Simulation summary

* gallium aluminum antimonide (GaAlSb2) in P-4m2, No. 115, Ni(Al) center, alloy with ordered site occupancies: HSE06 hybrid DFT shortest Ni–Sb bond length, q = 0 2.56 angstrom, Ni dopant offset from the lattice site at q = 0 0.12 angstrom, shortest Ni–Sb bond length, q = -1 2.56 angstrom, Ni dopant offset from the lattice site at q = -1 0.12 angstrom, shortest Ni–Sb bond length, q = -2 2.52 angstrom, Ni dopant offset from the lattice site at q = -2 0.08 angstrom